{"compound": "Cs2H4AsPO8", "space_group": "Pm", "method": "AM05", "remark": "doubtful: it includes the strain energy of another functional's geometry", "ΔH_mix relative to CsH2PO4 (P21/m) and CsH2AsO4 (P21/m) [meV per atom]": 2.575}